PBE run on niobium diarsenide (#12), initialized in the C2 phase finished: smallest separation between any niobium atom and another atom = 2.679 Å